{"compound": "InN (indium nitride)", "space_group": "F4̄3m, No. 216", "system": "Ge_In center, 1 in 16", "method": "MACE-MPA-0 (machine-learned potential)", "substitution energy E_sub [eV]": -0.3}
{"compound": "Si4GeC3", "space_group": "P-43m", "system": "In substituting for Si, 1 in 16", "method": "PET-OMat-S (machine-learned potential)", "substitution energy E_sub [eV]": 1.8}
{"compound": "BiSbBr6", "space_group": "R3", "system": "Pb substituting for Bi, 1 in 4", "method": "DFT-LDA", "remark": "doubtful: it includes the strain energy of another functional's geometry", "substitution energy E_sub [eV]": 0.6}
{"compound": "Y₂CoAgSb₂", "space_group": "R3m, No. 160", "system": "Mg_Ag center, 1 in 4", "method": "PET-OMAD-S (machine-learned potential)", "substitution energy E_sub [eV]": 1.1}